First-principles data

Compound  Symmetry  System  Theory  Strain energy [meV/atom]  Average in-plane stress (tensile positive) [GPa]
AlBiO3  C2/m  +1% biaxial strain in the (001) plane  PET-OMat-S+D3(BJ) (machine-learned potential)  1.283  1.652